Calculations on KTaSb2O6 (Pa-3) (gap: G0W0, wavelength: 193, period: 100, width: 30, height: 150) with Meep, on r2SCAN with the gap of G0W0@r2SCAN yield an extinction ratio of the wire grid at 193 nm of 33.7 dB and a transmission of the wire grid at 193 nm of 25 %. Calculations on Cu<sub>2</sub>SnS<sub>4</sub> (copper tin sulfide) (R-3m) with Meep, on r2SCAN yield an extinction ratio of the wire grid at 193 nm of 28.0 dB and a transmission of the wire grid at 193 nm of 28 %. With Meep, on r2SCAN+U with the gap of HSE06, we obtain for Li<sub>2</sub>CrW<sub>2</sub>O<sub>8</sub> (lithium chromium tungsten oxide) (P-1) an extinction ratio of the wire grid at 193 nm of 30.4 dB and a transmission of the wire grid at 193 nm of 28 %. With Meep, on r2SCAN with the gap of HSE06, we obtain for Br<sub>2</sub>Ca<sub>2</sub>Te (R3m) an extinction ratio of the wire grid at 193 nm of 34.2 dB and a transmission of the wire grid at 193 nm of 26 %.